Simulation summary

We ran r2SCAN+rVV10 on MoTe2 [P-6m2] (at 300 K) and found that its median mean free path of heat-carrying phonons is 89 nm, its median phonon group velocity (heat-carrying modes) is 2.2 km s⁻¹ and its median τ of heat-carrying phonons is 36 ps.
When AgCuInGaTe4 [I-4, tetragonal] is calculated with r2SCAN+rVV10, the Cu–Te nearest-neighbor distance is 2.57 Å, the Ga–Te nearest-neighbor distance is 2.63 Å, the Ag–Te nearest-neighbor distance is 2.76 Å and the In–Te nearest-neighbor distance is 2.81 Å.
We ran r²SCAN on HfPdGa [P-62c] and found that its high-frequency edge of the phonon DOS is 235 cm⁻¹, its arithmetic mean of the phonon frequencies is 138 cm⁻¹, its Debye temperature from the first moment of the phonon density of states is 264 K, its width of the widest forbidden frequency range between phonon bands is 0 cm⁻¹, its zero-point vibrational energy (ZPVE) is 25.6 meV per atom and its cV(298 K) is 0.203 J g⁻¹ K⁻¹.
We ran r²SCAN on pyrochlore Sc2Si2O7 and found that its slope of the CB edge energy vs. temperature at room temperature in a fixed cell is -0.57 meV/K, its zero-point renormalization of the conduction band minimum at fixed lattice parameters is -446 meV and its CBM renormalization at room temperature without thermal expansion is -533 meV.
When θ-Al2O3 [C2/m] is calculated with r²SCAN, the slope of the CB edge energy vs. temperature at room temperature in a fixed cell is -0.27 meV/K, the zero-point renormalization of the conduction band minimum at fixed lattice parameters is -259 meV and the CBM renormalization at room temperature without thermal expansion is -295 meV.
We ran r2SCAN+U on Ba3CoRu2O9 [Cmcm, orthorhombic] (at 300 K) and found that its cubic-to-harmonic force ratio in percent at classical thermal displacements is 17, its four-phonon share of heat-carrying phonon scattering in per cent is 8 and its tunnelling contribution as a percentage of thermal conductivity is 11.
We ran r²SCAN on Al2CO [P-4m2] and found that its strongest infrared line wavenumber is 812 cm⁻¹, its highest infrared intensity among the vibrational modes is 1681 km/mol, its infrared intensity sum is 4384 km/mol and its max. polar LO freq. is 956 cm⁻¹.
In experiments on Cu2O (Pn-3m), the bulk modulus is 110 GPa (cuprite, low-temperature limit). When cuprite Cu2O is calculated with r²SCAN, the slope of ω(P) for the highest-energy phonon is 8.4 cm-1/GPa, the Grüneisen parameter γi of the highest-wavenumber mode is 1.65, the γ_min for phonon modes with ω ≥ 50 cm-1 is -1.4 and the volumetric elastic modulus is 127 GPa.
When NiPt3Si4 [P2_1/m, monoclinic] is calculated with r²SCAN, the r.m.s. amplitude of vibration of nickel parallel to the a axis at 298 K is 0.074 Å, the rms displacement u_rms of Ni along [010] at T = 298 K is 0.088 Å, the rms thermal displacement of Ni atoms parallel to c at 298 K is 0.071 Å, the r.m.s. amplitude of vibration of platinum parallel to the a axis at 298 K is 0.064 Å, the rms displacement u_rms of Pt along [010] at T = 298 K is 0.077 Å and the rms thermal displacement of Pt atoms parallel to c at 298 K is 0.063 Å.
When Ca2AsI [R-3m, rhombohedral] is calculated with r2SCAN+rVV10, the formation energy is -1.7 eV atom⁻¹.
When hole-type charge carriers in Sr5SeS4 [C2/m, monoclinic] is calculated with HSE06 with spin–orbit coupling, the S at carrier concentration 1e+18 cm⁻³ and T = 300 K is 496 μV/K, the S at carrier concentration 1e+19 cm⁻³ and T = 300 K is 305 μV/K, the S at carrier concentration 1e+20 cm⁻³ and T = 300 K is 145 μV/K and the S at carrier concentration 1e+21 cm⁻³ and T = 300 K is 49 μV/K.
When Cu6SnWS8 [F-43m] is calculated with r²SCAN, the V/N is 20 Å3/atom.
When electrons as charge carriers in α-Mg2V2O7 [P2_1/c, monoclinic] is calculated with HSE06 with spin–orbit coupling (remark: The electrons are so heavy that they may hop rather than move in bands, which the calculation assumes), the S at carrier concentration 1e+18 cm⁻³ and T = 600 K is -877 μV/K, the S at carrier concentration 1e+19 cm⁻³ and T = 600 K is -678 μV/K, the S at carrier concentration 1e+20 cm⁻³ and T = 600 K is -480 μV/K and the S at carrier concentration 1e+21 cm⁻³ and T = 600 K is -283 μV/K.
When hole-type charge carriers in MgZn3S4 [Pm, monoclinic] is calculated with HSE06 with spin–orbit coupling, the S at carrier concentration 1e+18 cm⁻³ and T = 900 K is 743 μV/K, the S at carrier concentration 1e+19 cm⁻³ and T = 900 K is 545 μV/K, the S at carrier concentration 1e+20 cm⁻³ and T = 900 K is 349 μV/K and the S at carrier concentration 1e+21 cm⁻³ and T = 900 K is 167 μV/K.
We ran r²SCAN on CdAl4As4Se [R3m, rhombohedral] (remark: signs depend on the cell's orientation) and found that its piezoelectric charge constant (d15) is -0.2 pC/N, its piezoelectric charge constant (d22) is 0.1 pC/N, its piezoelectric charge constant (d31) is 0.0 pC/N and its piezoelectric charge constant (d33) is 0.5 pC/N.
When hexagonal Laves phase MoBe2 is calculated with r²SCAN, the root-mean-square displacement of Mo along one axis at 298 K is 0.048 Å and the root-mean-square displacement of Be along one axis at 298 K is 0.071 Å.